{"formula": "FePd2Ni5 intermetallic", "sg": "I4/mmm", "xc": "EAM (force field)", "Hill-averaged shear modulus GH [GPa]": 53.00, "Hill-averaged Young's modulus [GPa]": 142.0, "elastic stiffness c11 [GPa]": 196.2, "elastic stiffness c12 [GPa]": 122.2, "elastic stiffness c13 [GPa]": 132.7, "elastic stiffness c33 [GPa]": 166.0}
{"formula": "ScAgS2 (scandium silver sulfide)", "sg": "P3m1", "xc": "DFT (PBEsol)", "Hill-averaged shear modulus GH [GPa]": 21.68, "Hill-averaged Young's modulus [GPa]": 59.64, "elastic stiffness c11 [GPa]": 115.0, "elastic stiffness c12 [GPa]": 53.79, "elastic stiffness c13 [GPa]": 64.84, "elastic stiffness c33 [GPa]": 126.1}
{"formula": "In4GaP4Sb", "sg": "Imm2", "xc": "DFT (PBEsol)", "Hill-averaged shear modulus GH [GPa]": 29.69, "Hill-averaged Young's modulus [GPa]": 76.92, "Poisson's ratio νH in the Hill approximation": 0.295, "Vickers hardness predicted by an empirical model [GPa]": 4.484, "polycrystalline longitudinal elastic wave velocity vl [km/s]": 4.537, "aggregate shear-wave velocity VS [km/s]": 2.445}
{"formula": "Sr4O3 (strontium oxide)", "sg": "P-43m", "xc": "r2SCAN meta-GGA", "Hill-averaged shear modulus GH [GPa]": 13.89, "Hill-averaged Young's modulus [GPa]": 37.73, "elastic stiffness c11 [GPa]": 53.04, "elastic stiffness c12 [GPa]": 40.20, "elastic stiffness c44 [GPa]": 23.12, "Poisson's ratio νH in the Hill approximation": 0.359}
{"formula": "ZrNi6Pt2 intermetallic", "sg": "Immm", "xc": "SevenNet-0 (machine-learned potential)", "Hill-averaged shear modulus GH [GPa]": 50.70, "Hill-averaged Young's modulus [GPa]": 139.7, "highest Γ-point phonon frequency of the simulation cell [1/cm]": 229.6, "mixing enthalpy with respect to I4/mmm ZrPt8 and I4/mmm ZrNi8 [meV atom⁻¹]": -38.36, "Poisson's ratio νH in the Hill approximation": 0.378, "polycrystalline longitudinal elastic wave velocity vl [km/s]": 4.658}
{"formula": "Sr5N2S2", "sg": "C2/m", "xc": "PET-OMAD-S (machine-learned potential)", "Hill-averaged shear modulus GH [GPa]": 25.81, "Hill-averaged Young's modulus [GPa]": 66.11, "Poisson's ratio νH in the Hill approximation": 0.281, "polycrystalline longitudinal elastic wave velocity vl [km/s]": 4.600, "aggregate shear-wave velocity VS [km/s]": 2.540, "Debye temperature from elastic constants [K]": 290.3}
{"formula": "HgS (mercury sulfide)", "sg": "Cmc2_1", "xc": "r2SCAN meta-GGA", "Hill-averaged shear modulus GH [GPa]": 14.58, "Hill-averaged Young's modulus [GPa]": 40.37, "Poisson's ratio νH in the Hill approximation": 0.384, "polycrystalline longitudinal elastic wave velocity vl [km/s]": 3.236, "aggregate shear-wave velocity VS [km/s]": 1.403, "Debye temperature from elastic constants [K]": 159.1, "lab value": "HgS (cinnabar, P3121): longitudinal speed of sound 2.4 km/s, transverse speed of sound 1.27 km/s; HgS (phase not stated): Debye temperature 152 K (calorimetric, extrapolated to 0 K)"}
{"formula": "ScFe6Ge4 (scandium iron germanide)", "sg": "R-3m", "xc": "PET-OMat-S (machine-learned potential)", "remark": "not the ground state", "Hill-averaged shear modulus GH [GPa]": 61.49, "Hill-averaged Young's modulus [GPa]": 158.9, "elastic stiffness c11 [GPa]": 232.4, "elastic stiffness c12 [GPa]": 76.59, "elastic stiffness c13 [GPa]": 64.75, "elastic stiffness c33 [GPa]": 268.8}